First-principles data

the gas-phase protolysis MoH2Cl2 + H2 → MoH3Cl + HCl / ωB97X-D3(BJ) / distance between the newly bonded Mo and H atoms in the first product 1.68 Å / Mayer bond index for the Mo-H bond formed in the first product 0.98 / Hirshfeld charge of Mo in the first product 0.55 e / r(H–Cl) for the bond formed in the second product 1.28 Å / Mayer bond order of the new H-Cl bond in the second product 0.99
gas-phase reaction MoH2Cp2 + SiCl(OSiH3)3 → MoHCp2Cl + SiH(OSiH3)3, second reactant: a molecular model of a chloride; surface modeled: silica / ωB97X-D3(BJ) / distance between the Mo and H atoms of the reacting bond in the first reactant 1.67 Å / Mayer bond order of the reacting Mo-H bond in the first reactant 0.84 / Mo partial charge in the first reactant (Hirshfeld scheme) 0.35 e / length of the reacting Si–Cl bond in the second reactant 2.06 Å / second-reactant Mayer bond order for the Si–Cl bond that undergoes reaction 1.12 / Hirshfeld partial charge on Si at the reaction site of the second reactant 0.57 e